Computed values

Within rigid-ion Morse (force field), ordered Ba₀.₅Sr₀.₅ZrO₃ [Amm2] (+1.12% [100]/[010] shear strain) (remark: doubtful) is found to have a ΔE vs. the undeformed cell of 0.434 meV atom⁻¹ and a σ_shear of 0.848 GPa. aluminium sulphide [R3̄c] (+2% (0001) biaxial strain) was studied in SevenNet-l3i5 (machine-learned potential), where its ΔE vs. the undeformed cell equals 8.445 meV atom⁻¹ and its avg. in-plane stress (+ = tension) equals 3.746 GPa. Fe₄PtNi₃ [C2/m] (-1% (001) biaxial strain) was studied in EAM (force field), where its ΔE vs. the undeformed cell equals 2.397 meV atom⁻¹ and its avg. in-plane stress (+ = tension) equals -3.480 GPa. TiNbAlC [P6̄m2] ((0001) biaxial strain, ε∥ = +1%, ε⊥ = 0) was studied in PET-MAD-S 1.6 (machine-learned potential), where its ΔE vs. the undeformed cell equals 3.265 meV atom⁻¹ and its avg. in-plane stress (+ = tension) equals 3.628 GPa. O3-potassium chromium disulfide (-3.6% (0001) biaxial strain) was studied in SevenNet-0 (machine-learned potential), where its ΔE vs. the undeformed cell equals 19.04 meV atom⁻¹ and its avg. in-plane stress (+ = tension) equals -4.236 GPa. NbW₂Mo₂ [Fmmm] (+2% (100) biaxial strain) was studied in PET-MAD-S 1.6 (machine-learned potential), where its ΔE vs. the undeformed cell equals 13.57 meV atom⁻¹ and its avg. in-plane stress (+ = tension) equals 6.708 GPa. Within SevenNet-0 (machine-learned potential), ordered PtNiGe₀.₅Si₁.₅ [Pm] (-1.6% (001) biaxial strain) is found to have a ΔE vs. the undeformed cell of 3.607 meV atom⁻¹ and an avg. in-plane stress (+ = tension) of -2.550 GPa. TiMoN₂ [P6̄m2] ((0001) biaxial strain, ε∥ = -1.5%, ε⊥ = 0) was studied in PET-MAD-S 1.6 (machine-learned potential), where its ΔE vs. the undeformed cell equals 8.664 meV atom⁻¹ and its avg. in-plane stress (+ = tension) equals -9.705 GPa.